Q: What does r2SCAN meta-GGA give for CoAuSn$_4$ in P4/mmm?
A: The softest optical mode frequency at q = 0 (negative if unstable) is 61.75 cm^-1.

Task: estimate the GGA-PBEsol result for MgZn$_2$WN$_4$ in I$\bar{4}$2m.
Answer: softest optical mode frequency at q = 0 (negative if unstable) 150.4 cm^-1

Q: What does GGA-PBEsol give for In4N2PAs in I-4 (+3% biaxial strain in the (001) plane, other dimensions held)?
A: The softest optical mode frequency at q = 0 (negative if unstable) is 72.58 cm^-1.

Task: estimate the r2SCAN meta-GGA result for RbCaSbI6 in P312.
Answer: softest optical mode frequency at q = 0 (negative if unstable) 16.75 cm^-1

Task: estimate the r2SCAN meta-GGA result for CsRbLi$_4$I$_6$ in C2/m.
Answer: softest optical mode frequency at q = 0 (negative if unstable) -80.02 cm^-1, average high-frequency dielectric constant 3.152 and orientationally averaged refractive index in the long-wavelength limit 1.775

Task: estimate the r2SCAN meta-GGA result for Ga$_5$AlN$_6$ in P3m1.
Answer: softest optical mode frequency at q = 0 (negative if unstable) 79.09 cm^-1, average high-frequency dielectric constant 5.248, orientationally averaged refractive index in the long-wavelength limit 2.291 and optical birefringence (extraordinary minus ordinary) -0.005

Task: estimate the GGA-PBEsol result for YOs$_2$Al$_2$B in P4/mmm.
Answer: softest optical mode frequency at q = 0 (negative if unstable) 59.04 cm^-1

Task: estimate the GGA-PBEsol result for MgAg2SnS4 in P-42m.
Answer: softest optical mode frequency at q = 0 (negative if unstable) 21.95 cm^-1, Tr(κ$_L$)/3 at 300 K 1.412 W m-1 K-1 and κ$_L$ perpendicular to c at 300 K 1.535 W m-1 K-1

Task: estimate the MACE-MPA-0 (machine-learned potential) result for Ge$_2$BiSbTe$_5$ in Cm.
Answer: softest optical mode frequency at q = 0 (negative if unstable) -79.90 cm^-1

Q: What does GGA-PBEsol give for Rb3SbSe4 in I-43m?
A: The softest optical mode frequency at q = 0 (negative if unstable) is 44.18 cm^-1, the average high-frequency dielectric constant is 4.713, the orientationally averaged refractive index in the long-wavelength limit is 2.171 and the optical birefringence (extraordinary minus ordinary) is 0.000.

Task: estimate the HISS result for BaScAl in P4/nmm.
Answer: softest optical mode frequency at q = 0 (negative if unstable) 72.62 cm^-1

Task: estimate the r2SCAN meta-GGA result for CuBC4N4 in P-43m (-2.4% biaxial strain in the (001) plane).
Answer: softest optical mode frequency at q = 0 (negative if unstable) 77.71 cm^-1, average high-frequency dielectric constant 3.141, orientationally averaged refractive index in the long-wavelength limit 1.772 and optical birefringence (extraordinary minus ordinary) 0.048

Task: estimate the MACE-MPA-0+D3(BJ) (machine-learned potential) result for GaSeH in P1 (remark: doubtful).
Answer: softest optical mode frequency at q = 0 (negative if unstable) 55.77 cm^-1

Q: What does SevenNet-l3i5 (machine-learned potential) give for CsOsF$_6$ in R$\bar{3}$m?
A: The softest optical mode frequency at q = 0 (negative if unstable) is -35.91 cm^-1.

Q: What does GGA-PBEsol give for BaHBrCl in Pm?
A: The softest optical mode frequency at q = 0 (negative if unstable) is 45.37 cm^-1.

Q: What does HSE06 hybrid DFT give for LaInTe in P4/nmm?
A: The softest optical mode frequency at q = 0 (negative if unstable) is 37.52 cm^-1.

Q: What does PET-OMAD-S (machine-learned potential) give for Sc$_2$RuIn in P4/mmm (at p = 3 GPa)?
A: The softest optical mode frequency at q = 0 (negative if unstable) is 119.0 cm^-1.

Q: What does HSE06 hybrid DFT give for Cu$_3$AlS$_4$ in I$\bar{4}$2m?
A: The softest optical mode frequency at q = 0 (negative if unstable) is 91.88 cm^-1.

Task: estimate the r2SCAN meta-GGA result for Ga$_2$AlPAs$_2$ in I$\bar{4}$m2.
Answer: softest optical mode frequency at q = 0 (negative if unstable) 87.24 cm^-1, Tr(κ$_L$)/3 at 300 K 45.30 W m-1 K-1, κ$_L$ perpendicular to c at 300 K 50.45 W m-1 K-1 and directionally averaged lattice thermal conductivity at 300 K without isotope scattering 46.55 W m-1 K-1

Task: estimate the r2SCAN meta-GGA result for ScGaAl$_3$As$_5$ in Imm2.
Answer: softest optical mode frequency at q = 0 (negative if unstable) 47.13 cm^-1, average high-frequency dielectric constant 9.035 and orientationally averaged refractive index in the long-wavelength limit 3.006

Task: estimate the HSE06 hybrid DFT result for LaScGa$_2$ in P4/mmm.
Answer: softest optical mode frequency at q = 0 (negative if unstable) 85.59 cm^-1

Task: estimate the r2SCAN meta-GGA result for Ti$_4$LiCu in Cmmm.
Answer: softest optical mode frequency at q = 0 (negative if unstable) 125.1 cm^-1

Q: What does HSE06 hybrid DFT give for LiSrP in P$\bar{6}$m2 ((11$\bar{2}$0) plane strained biaxially by +1.2%)?
A: The softest optical mode frequency at q = 0 (negative if unstable) is 121.7 cm^-1.

Q: What does PET-MAD-S 1.6 (machine-learned potential) give for CaSnSe2 in P4/mmm?
A: The softest optical mode frequency at q = 0 (negative if unstable) is -51.33 cm^-1.

Q: What does GGA-PBEsol give for VNb$_2$Mn$_3$ in P4/mmm (lattice fixed to that of TaNb$_2$Mn$_3$)?
A: The softest optical mode frequency at q = 0 (negative if unstable) is 92.76 cm^-1.

Task: estimate the GGA-PBEsol result for CsCdClBr2 in P21/m.
Answer: softest optical mode frequency at q = 0 (negative if unstable) 33.70 cm^-1, average high-frequency dielectric constant 3.392 and orientationally averaged refractive index in the long-wavelength limit 1.842

Task: estimate the r2SCAN meta-GGA result for Cd$_5$Sn$_3$Se$_8$ in R$\bar{3}$m ((0001) plane strained biaxially by -3%).
Answer: softest optical mode frequency at q = 0 (negative if unstable) 42.45 cm^-1

Task: estimate the r2SCAN meta-GGA result for TiPdNiGa in F-43m.
Answer: softest optical mode frequency at q = 0 (negative if unstable) 87.46 cm^-1

Q: What does rev-vdW-DF2 give for Cu$_2$TeBr$_6$ in R$\bar{3}$?
A: The softest optical mode frequency at q = 0 (negative if unstable) is 46.49 cm^-1.

Q: What does r²SCAN+D3(BJ) give for YBiO$_2$I$_2$ in P4mm (+3% biaxial strain in (001), no Poisson relaxation)?
A: The softest optical mode frequency at q = 0 (negative if unstable) is 18.09 cm^-1.

Task: estimate the r2SCAN meta-GGA result for HfSnO$_4$ in C2/c ((100) plane strained biaxially by -0.75%).
Answer: softest optical mode frequency at q = 0 (negative if unstable) 118.6 cm^-1, average high-frequency dielectric constant 4.523 and orientationally averaged refractive index in the long-wavelength limit 2.127

Task: estimate the DFT-LDA result for Al$_2$Se$_5$ in C2/m (-3% axial strain in the [010] direction).
Answer: softest optical mode frequency at q = 0 (negative if unstable) 50.99 cm^-1